First-principles data

Crystal & Symmetry & System & Functional & Result \\
\hline
RbLuF4 & Pmma & - & DFT-r2SCAN & magnetic moment 0.00 μB/atom \\
thallium oxide (Tl4O3) & P21/m, no. 11 & carriers: both & DFT-HSE06 & electron mass in HSE06, in the lightest direction 0.22 mₑ; electron mass in HSE06, in the heaviest direction 0.38 mₑ; density-of-states mass of the electrons in HSE06 0.48 mₑ; assured density-of-states mass of the electrons in HSE06 0.48 mₑ; complexity factor of the electrons in HSE06 2; assured complexity factor of the electrons in HSE06 2 \\